substrate-free ZrO2 film 6 cation layers thick, cut parallel to the (001) plane of the monoclinic P21/c crystal, 2×1 cell with bare faces: 2 Lu substituted for Zr, 1 V_O, 54 Å² cell, dopant layer = 2nd cation layer from the surface by LDA on r²SCAN+rVV10 geometries (remark: the same calculation in r2SCAN+rVV10 missed its lab check; includes a move of the O vacancy to the surface; the doped film is only metastable with the dopants in the middle) -> segregation energy of Lu from the film's middle, negative if favorable -0.372 eV per Lu
freestanding anatase-phase (I41/amd) TiO2 nanosheet with (101) faces and 6 cation layers, 2 × 1 lateral supercell, no passivation, Lu_Ti ×2 and V_O ×1 per 39 Å² cell, dopants in the outermost cation plane by r²SCAN+rVV10 (remark: this method missed its lab check) -> segregation energy of Lu from the film's middle, negative if favorable -0.230 eV per Lu